Computed values

crystal, symmetry, case, functional, remark, result
(11-20) Ti3WRu4 surface, #166, 6.5 Å film, HSE12s, -, electronic DOS in a window of about ±0.2 eV centered on the Fermi energy 0.572 states/eV per atom
Pd5Ag3, #69, -, PET-MAD-S 1.6 (machine-learned potential), -, ΔEf -0.02 eV per atom
ordered Hf1.5Zr0.5Mn, #123, "neutral vacancy on the hafnium sublattice (14-fold site), 24-atom cell, from the pure elements", MACE-MPA-0 (machine-learned potential), -, E_form 3.73 eV
(11-20) PbRuTeO6 surface, #149, 10.5 Å film, HSE06, -, calculated bandgap 1.03 eV
Mo3Ir, Pm-3n, -, GGA-PBEsol, -, electronic DOS in a window of about ±0.4 eV centered on the Fermi energy 1.080 states/eV per atom
Na2ScAgF6, #146, "hydrogen dopant on a fluorine site (4-fold site), 1 in 24", SevenNet-l3i5 (machine-learned potential), -, substitution energy 4.77 eV
Sc2InN3, #139, -, PET-OMat-S+D3(BJ) (machine-learned potential), -, V/N 11.7 Å³/atom
pyrite-type iron ditelluride, #205, -, PBEsol+DMFT, -, highest long-lived on-site d-electron moment in the paramagnetic (PM) phase 0.273 μB; largest unscreened (instantaneous) d-shell local moment 1.637 μB; quasiparticle mass enhancement 1.510
FeRhCu2, #119, "zinc dopant on an iron site, 1 in 8", GGA-PBEsol, -, cell parameter a 3.690 Å; lattice parameter c 7.108 Å; average distance from the dopant site to its 12 nearest neighbors 2.592 Å; relative variation of the volume per atom 0.401 %
B3As2Sb, I-4m2, -, GGA-PBEsol, -, calculated largest energy gap near the Fermi level 0.759 eV; calculated E_gap (HOMO-LUMO) 0.759 eV
Sr2AlNbO6, Fm-3m, "Ga substituting for Al, 1 in 4", r²SCAN, -, substitution energy 3.28 eV
Ti4Ir2Ru, #2, -, HSE06, doubtful: it includes the strain energy of another functional's geometry, Ti4Ir3–Ti4Ru3 mixing energy (R-3 endmembers as reference) -61.37 meV atom⁻¹
Ga8Al3, #12, "neutral interstitial gallium, 44-atom cell, Ga-rich", GGA-PBEsol, doubtful, E_form 0.84 eV
Zn3CuSn3SiP8, #5, -, r²SCAN, -, mean interatomic distance between zinc and its 4 nearest neighbouring atoms 2.374 Å; mean interatomic distance between copper and its 4 nearest neighbouring atoms 2.277 Å
Cr2MnZnF8, C2/m, "neutral F vacancy (next to 1 Cr and 1 Mn), 24-atom cell", r2SCAN+rVV10, not the ground state, calculated largest energy gap near the Fermi level 0.891 eV; calculated E_gap (HOMO-LUMO) 0.891 eV
Ti3GaC, #63, -, GGA-PBEsol, -, ΔEf -0.74 eV per atom
Ca2PdIn, #123, "neutral hydrogen interstitial, 32-atom cell", vdW-DF-cx, -, electronic DOS in a window of about ±0.4 eV centered on the Fermi energy 0.514 states/eV per atom
A15 Ta3Au, Pm-3n, "Nb substituting for Au, 25% Nb", GGA-PBEsol, -, electronic DOS in a window of about ±0.4 eV centered on the Fermi energy 0.871 states/eV per atom
Sc3GeN, P4/mbm, -, GGA-PBEsol, -, V/N 16.1 Å³/atom
(11-20) IrCu3 surface, #166, 7.8 Å film, r²SCAN, -, work function 4.47 eV
GaAsO4 (gallium arsenate), #20, "(110) facet, 15.0 Å film", optPBE-vdW, doubtful: it includes the strain energy of another functional's geometry, surface energy 0.84 J/m²
Ta3Si2, #127, "neutral vacancy on the tantalum sublattice (6-fold site), 30-atom cell, Si-rich", AM05, doubtful: it includes the strain energy of another functional's geometry, E_form 1.23 eV
ScInGa2N4, C2/m, "(010) surface, 4.7 Å film", PET-OMAD-S (machine-learned potential), -, surface energy 2.06 J/m²
Cd7STe6, R3m, "neutral Te vacancy (site 6 of 6), 42-atom cell", r2SCANh, -, calculated largest energy gap near the Fermi level 1.517 eV; calculated E_gap (HOMO-LUMO) 1.517 eV